PBEsol on r²SCAN+rVV10 geometries gives a freestanding (001)-oriented HfO2 thin film 6 cation layers thick, cut from the ferroelectric orthorhombic Pca2_1 phase (polar c axis, 2 H2O adsorbed on each surface per 26 Å² cell, surfaces labeled by the as-cut polarization) (remark: not checked against measurements; the film left that phase as it relaxed, and what it became depends on the search) a slab energy in excess of the bulk crystal and free H2O at 0 K, divided by the total area of both surfaces of -0.234 J/m2 and an energy with respect to the bulk monoclinic (P21/c) phase and isolated H2O at 0 K of -3.7 meV per cation.